First-principles data

[rev-vdW-DF2] Al(CH3CH(CH2)CH3)3I surface species on the Al-terminated (110) facet of γ-phase TiAl: shortest bond from adsorbate I to surface Al = 2.76 Å, longest Al-C bond length within the adsorbate = 2.04 Å, longest C-C bond length within the adsorbate = 1.54 Å, Al-I bond length within the adsorbate = 2.86 Å